Simulation summary

Crystal, Symmetry, System, Theory, Remark, Result
hafnium zirconium vanadium nitride (HfZr2VN4), "Cm, #8", -, HSE06, doubtful: it includes the strain energy of another functional's geometry, ΔHf -1.7 eV/atom
intermetallic MoNiCuAl, "P4mm, #99", -2% biaxial strain parallel to (100), PBEsol, -, mean atomic volume 12 Å3/atom
ordered In0.875Al0.125Sb, "Pmm2, #25", -, HSE06, doubtful: it includes the strain energy of another functional's geometry, ΔHf 0.0 eV/atom
intermetallic Mg6Ni2Ag, "P-3m1, #164", -, HSE12s, -, N(E) within ~0.2 eV of EF 0.355 states/eV per atom
calcium tin cadmium oxide (CaSnCd2O4), "Aem2, #39", -, PBEsol, -, crystal density 6.630 g/cm3; average nearest-neighbor distance 2.214 Å; lattice constant a 9.304 Å; b 7.072 Å; cell length c 6.816 Å
MgV2O5, Cmcm, at 12 GPa, LAK, -, net magnetization 0.2 Bohr magnetons per atom
intermetallic Nb2CrMn, "Fm-3m, #225", -, HSE06, -, compression modulus 228 GPa
intermetallic LaFe2Sn, "P6_3/mmc, #194", in the unit cell of LaFe2Ge, r2SCAN, -, net magnetization 1.1 Bohr magnetons per atom